Simulation summary

HSE06 on r2SCAN geometries predicts that an O atom (neighbours Ga at 1.83 Å (which has 4 O), Zn at 2.01 Å (4 O), In at 2.16 Å (6 O), In at 2.51 Å (6 O); 3.5 Å from the defect) at an O vacancy holding one H (charge -1; as H on metal; the missing O was bonded to 3 In and 1 Zn; nearest metals In at 2.0 Å, In at 2.1 Å, Zn at 2.3 Å, In at 2.5 Å and Zn at 3.3 Å) in a-In–Ga–Zn–O with cation ratio In:Ga:Zn = 2:1:1 (remark: such values missed their lab check; a learned potential made the glass; it may ionize in a larger cell; metals trap two of the electrons, and in HSE06 such forms are almost never as stable as charge +1; includes a lasting rearrangement of the glass; the sign means little, as η is near 1) has an oxygen-17 quadrupolar coupling C_Q of -3.85 MHz and an EFG asymmetry parameter η of 0.90.
PBEsol predicts that diffusion of the Ru self-interstitial along the coincidence interface of RuAl(110) with Ta-terminated WC-type TaN(0001) (matched at 6:10 surface cells, rotated by 24.7°, TaN strained by 1.6% and -0.5%) (remark: the same calculation in r2SCAN missed its lab check; an idealized interface) has a ΔEm ([001]) of 1.22 eV, a ΔEm ([1-10]) of 1.22 eV, a lowest activation energy for migration along the boundary minus that in the bulk of 1.15 eV and a migration barrier in the easiest direction minus the bulk's, plus the segregation energy of -0.62 eV.
one-shot HSE06 on r2SCAN+rVV10 orbitals and geometries predicts that a polar o-phase (Pca21) HfO2 (111) film with 5 layers of metal ions and vacuum on both sides (polar c direction, ε∥ = +3% (biaxial), both faces bare) (remark: not checked against measurements; includes the effect of the field from its faces' net charge) has a slab excess energy over the equally strained bulk, divided by the combined area of both faces of 1.409 J/m² and a ΔE vs. unstrained bulk m-phase (P21/c) of 549.6 meV per cation.
rev-vdW-DF2 with HSE06 band edges predicts that an O_i center in Ta3N5 [#63] (atoms exchanged with reservoirs of the pure elements) (remark: a lower state may be missing; not checked against measurements) has a defect formation energy with EF halfway between the VBM and CBM of -0.95 eV and a preferred defect charge q with the electron chemical potential at mid-gap of 0.00 e.
rev-vdW-DF2 predicts that a single Cu adatom on Si(100)-(2×1), with one NH2 and one H on each dimer, and every NH2 on the same side of the row (no reaction with the surface) (remark: the same calculation in r2SCAN+rVV10 missed its lab check; an atom lies within the surface) has a binding energy relative to the free atom (positive = bound) of 1.82 eV.
HSE06 on r2SCAN geometries predicts that an O atom (neighbours Ga at 1.91 Å (which has 4 O), Zn at 1.93 Å (4 O), Zn at 2.13 Å (4 O), In at 2.18 Å (3 O); 2.52 Å from the defect) at an O vacancy (charge 0; the missing O was bonded to 3 In and 1 Zn; nearest metals In at 1.3 Å, In at 2.1 Å, Zn at 2.2 Å, In at 2.9 Å and Ga at 3.0 Å) in amorphous InGaZnO4 (remark: such values missed their lab check; a learned potential made the glass) has an oxygen-17 quadrupolar coupling C_Q of 2.18 MHz and an EFG asymmetry parameter η of 0.67.
r2SCAN+rVV10 predicts that HfCl4 adsorbed on a full inhibitor layer of butylphosphonic acid (bound by BuPO3H2 + OH* → PC4H10O3* + H2O; 4.5 per nm²) on hydroxylated ZrO2(-111) in the monoclinic phase, with 4.5 bridging OH/nm² (A = 1.33 nm² per cell) (remark: not checked against measurements; includes a rearrangement of the surface; the reference layer relaxed to a lower form) has a molecular adsorption energy (negative if bound) of -1.32 eV.
a collision-limit estimate on ωB97M-V//PBE0-D3(BJ) predicts that the gas-phase reaction Zn(tBu)Cl → ZnCl + tBu (remark: not checked against measurements; unsure, as CCSD(T) disagrees) has a log10 of the upper limit to the high-pressure-limit rate constant (s⁻¹) at 200 °C of -8.8, a log10 of the upper limit to the high-pressure-limit rate constant (s⁻¹) at 300 °C of -3.9 and a log10 of the upper limit to the high-pressure-limit rate constant (s⁻¹) at 400 °C of -0.4.
r2SCAN-D4//ωB97X-D3(BJ) gives the gas-phase dissociative electron attachment e⁻ + SiMe2(OH) → SiMe2⁻ + OH (remark: not checked against measurements) a 0 K thermochemical threshold energy of 3.85 eV.
HSE06 gives L12 TiPd3 [#221] (r2SCAN-relaxed structure) an average Fermi velocity of 5.16 ×10⁵ m/s.
scalar-relativistic r2SCAN predicts that an isolated pair of neutral Co and Ba atoms (lowest electronic state found, the interaction energy over the bare nuclei's repulsion) (remark: not checked against measurements) has a screening function Φ(R = 0.3 Å) of 0.126, a screening function Φ(R = 0.35 Å) of 0.0986, a screening function Φ(R = 0.4 Å) of 0.0790, a screening function Φ(R = 0.45 Å) of 0.0629, a screening function Φ(R = 0.5 Å) of 0.0497 and a screening function Φ(R = 0.6 Å) of 0.0324.
LDA gives P42/nmc tetragonal ZrO2, Sb on 18.8% of cation sites, compensating O vacancies on 4.69% of O sites (zero external stress, random alloy modelled by one Zr26Sb6O61 SQS) (remark: not checked against measurements; the tetragonal cell is distorted, and is tetragonal only on average) an average high-frequency dielectric constant ε∞ of 5.87.
CCSD(T)//PBE0-D3(BJ) predicts that the gas-phase reaction Al(iPr)3 + NH3 → Al(iPr)2(NH2) + C3H8 (remark: not checked against measurements) has a reaction enthalpy at 298 K of -121.1 kJ mol⁻¹.
r2SCAN+rVV10//rev-vdW-DF2 gives the elementary step NH* → H* + N* on C49-TiSi2(021) with Si termination (cell axes a < c < b) (remark: the same calculation in rev-vdW-DF2 missed its lab check) a transition-state energy relative to the adsorbed reactant of 1.42 eV.
PBE0-D3(BJ)//ωB97X-D3(BJ) gives gaseous RuMeCl3 (name: trichloro(methyl)ruthenium) (remark: a ground state's spin is unsure) a S–T gap E_triplet − E_singlet (without ZPVE) of 0.00 eV and an Eel(S = 2) − Eel(S = 0) of 0.32 eV.
rev-vdW-DF2 predicts that the band of the Ge-H stretch of GeH bonded to three Ge (one mode per cell) at the reacting site before the step I* + H* → HI(g) (at facing atoms of two dimer rows (Ge-I and Ge-H)) on slab of Ge(001) with an otherwise unterminated 2×1 surface (in-plane cell area of 2.6 nm²) has an ω_harm of 1982 cm-1.
PBE0-D3(BJ)/SMD//B3LYP-D4 predicts that the splitting of the Si–Si linkage in Si(SiH3)(OH)2-SiH3 (a molecular model of silicon) by the combined action of HF and ethanoic acid in water (with 3 extra waters treated explicitly, 1 mol L⁻¹ preassembled etchant, via an associative path other than the lowest path identified) (remark: this method missed its lab check) has a ΔG‡(25 °C, largest rise from reactants or any earlier minimum) of 79.1 kJ mol⁻¹.
rev-vdW-DF2 predicts that Ta(NH2)Br(ads) on nitrogen-terminated ε-TaN(10-11) has a minimum adsorbate–surface Ta–N distance of 1.98 Å, a nearest-neighbor distance from adsorbate Ta to surface Ta of 2.79 Å, a minimum adsorbate–surface N–Ta distance of 2.16 Å, a r(Ta–Br) within the adsorbate of 2.48 Å, a r(Ta–N) within the adsorbate of 2.16 Å and a longest nitrogen-hydrogen bond length in the adsorbate of 1.03 Å.
CCSD(T)//PBE0-D3(BJ) gives the gas-phase reaction Ge(NMe2)4 + H2S → Ge(NMe2)3(SH) + HNMe2 (remark: not checked against measurements) a reaction enthalpy at 298 K of -27.4 kJ mol⁻¹.
LDA predicts that the AbA BcB AbA polytype of 3-layer WSe2 (stacking read from the bottom up, capitals denote anions, doped in a symmetric double-gate geometry, carrier temperature 300 K, ions clamped, steps taken as upper minus lower vacuum after extrapolating each to halfway between the outermost atomic planes) (remark: the same calculation in r2SCAN+rVV10 missed its lab check) has a Δφ (3×10¹³ electrons/cm²) of 0.0 mV.
r2SCAN + a Boltzmann size-effect model predicts that B2 AuZn [Pm-3m] (averaged over orientations, single crystal with fully diffuse surfaces) (remark: not checked against measurements; its bulk resistivity comes from a calculation that missed its lab check; the phonons aren't converged; the lattice has imaginary phonons at 295 K in one or more functionals) has a 295 K resistivity of a 5 nm-thick film of 18.7 micro-ohm cm, a 295 K resistivity of a 10 nm-thick film of 14.7 micro-ohm cm, a 295 K resistivity of a 20 nm-thick film of 12.5 micro-ohm cm and a 295 K resistivity of a 50 nm-thick film of 11.2 micro-ohm cm.
ωB97M-V/SMD//B3LYP-D4 predicts that the aqueous cleavage of the Si-Si bond of SiH2(OH)-Si(GeH3)3 (a cluster model of SiGe) by F⁻ (3 further explicit waters, etchant at 1 mol/L, associative path) (remark: this method missed its lab check) has a ΔEel(separated reactants → product complex) of -119.5 kJ mol⁻¹.
harmonic transition-state theory on RPBE//rev-vdW-DF2 gives the reaction Al(CH3CH(CH2)CH3)3Br* + TiBr3* → Al(CH3CH(CH2)CH3)2Br* + Ti(CH3CH(CH2)CH3)Br3* on Al-terminated γ-TiAl(110) (remark: may include the slab's own magnetism) a log10 of the forward rate constant in s⁻¹ at 200 °C, per site at unit coverages of -0.9, a log10 of the forward rate constant in s⁻¹ at 300 °C, per site at unit coverages of 1.3 and a log10 of the forward rate constant in s⁻¹ at 400 °C, per site at unit coverages of 2.9.
RPBE on r2SCAN geometries predicts that Co migration by the vacancy mechanism in W [Pm-3n] (on W's site, paired with a vacancy of W) (remark: the same calculation in r2SCAN missed its lab check on differences between solutes) has a diffusion activation energy at the equilibrium vacancy concentration of 6.17 eV and an activation energy for diffusion with a frozen-in vacancy concentration of 2.70 eV.